Computed values

When AlC2Hf3 MAX phase is calculated with r²SCAN, the E_form is -0.91 eV/atom.
We ran r²SCAN+rVV10 on As2BaGa2 (P2/m, monoclinic) and found that its E_form is -0.79 eV/atom.
We ran r²SCAN on Ni3Pt4Ga (I4/mmm) and found that its E_form is -0.29 eV/atom.
We ran r²SCAN on Lu7Pd2Te2 (Imm2, orthorhombic) and found that its E_form is -0.88 eV/atom.
We ran r²SCAN on ZnAlON (Pmn21) and found that its E_form is -1.70 eV/atom.
We ran r²SCAN on Co8NiRh15S32 (R-3m, rhombohedral) and found that its E_form is -0.60 eV/atom.
When Ag2AuMg (I4/mmm, tetragonal) is calculated with r²SCAN, the E_form is -0.27 eV/atom.
We ran r²SCAN on KGd(CO3)2 (C2/c) and found that its E_form is -2.29 eV/atom.